DFT results

According to PBEsol, a Ti-for-Hf substitution (TiHf) in CrHfCN (P4/mmm, no. 123) (1 in 8) has an energy of substitution of -0.13 eV.
According to HSE06, the (010) surface of TiTaO4 (P21/c) (9.4 Å film) has a valence band maximum below the vacuum level of 5.69 eV.